Computed values

HSE06 on r²SCAN geometries run on amorphous In-Ga oxide (In:Ga = 2:1), 24 Ga atoms, defect-free, quenched sample 3 (remark: such values missed their lab check; a learned potential made the glass) finished: mean size of the quadrupole coupling C_Q of ⁷¹Ga (over all) = 19.5 MHz, mean size of the quadrupole coupling C_Q of ⁷¹Ga (over the 12 bonded to 4 O) = 18.9 MHz, mean size of the quadrupole coupling C_Q of ⁷¹Ga (over the 10 bonded to 5 O) = 21.6 MHz
HSE06 on r²SCAN geometries run on amorphous InGaZnO_x (In/Ga/Zn molar ratio 5/1/6), 6 Ga atoms, defect-free, quenched sample 7 (remark: such values missed their lab check; a learned potential made the glass) finished: mean size of the quadrupole coupling C_Q of ⁷¹Ga (over all) = 13.2 MHz